1. (100) CuRhMg<sub>4</sub> surface in I422, t<sub>film</sub> = 6.3 Å: rMS-RPBEl density of states within about 0.2 eV of the Fermi energy 0.425 states/eV per atom
2. Cu<sub>5</sub>Pd<sub>3</sub> in Cmmm, neutral vacant copper site (site 3 of 3), simulation box of 32 atoms: WC density of states within about 0.4 eV of the Fermi energy 0.551 states/eV per atom